DFT results

Q: What does r2SCAN+rVV10 give for the reaction Si-CH3 + HCl → Si-Cl + CH4 of one molecule with one Si-CH3 bond in Si40C44H60 model of a-SiC:H at 42 at% H (at one 1.88 Å bond picked for a low transition state and as typical, with the attacked Si bonded to 4 C, and the leaving C to 3 H and 1 Si at angles of 106°, 108° and 120° to the bond, in the product) (remark: the glass is a bond-switching model)?
A: The distance from the attacked Si to the molecule's Cl is 2.10 Å.